D022 VAl3 in I4/mmm, tetragonal, [110] axis strained uniaxially by -1.6% by LDA → ⟨vF⟩ 2.141 10⁵ m/s
Ca3AsCl3 in Pm-3m by HSE06@PBE → calculated band gap 2.8 eV
A15 V3Pt in Pm-3n, cubic by LDA → E_f -0.5 eV/atom
PdTi in P4/mmm, tetragonal by LDA → mean density of states in a window of roughly ±0.2 eV centred on EF 1.165 states/eV per atom, ⟨vF⟩ 3.926 10⁵ m/s